HfZrN in Cmmm, -1.6% biaxial strain in the (100) plane / PBE (remark: doubtful: it includes the strain energy of another functional's geometry) / strain energy per atom 22.00 meV/atom
O2Ti in Pnma, +2.25% shear strain between [100] and [010] / Buckingham (force field) (remark: doubtful: it relaxed to a cell whose proportions differ from the given one's by over 8%) / strain energy per atom 0.541 meV/atom / tangential stress 0.436 GPa